Simulation summary

r2SCAN meta-GGA run on V3Ni9Cu2Zn2 (space group P2_1/m) finished: mass per unit volume = 8.69 g/cm3, signed distance to the hull of all other phases (positive above) = 33 meV atom⁻¹, cohesive energy (E_coh) = 4.34 eV/atom, DOS at E_F = 0.54 per eV per atom